DFT results

According to r2SCAN, Ag<sub>2</sub>CaCl<sub>4</sub> (space group C2/m, No. 12) (remark: doubtful) has a hole effective mass (harmonic mean over directions) of 1.346 mₑ.

According to HSE06, Na2LiVS2Se2 (space group P2) (remark: doubtful) has a hole effective mass (harmonic mean over directions) of 2.819 mₑ.